Computed values

We ran r2SCAN+rVV10 on MgTeO4 [P2/c] and found that its crystal density is 5.48 g cm⁻³, its energy above the convex hull of competing phases is -56 meV/atom and its cohesive energy is 4.46 eV per atom. When TmNiGe3 [Cmmm] is calculated with r2SCAN meta-GGA, the crystal density is 8.48 g cm⁻³, the energy above the convex hull of competing phases is -4 meV/atom and the electronic DOS g(EF) is 0.24 per eV per atom.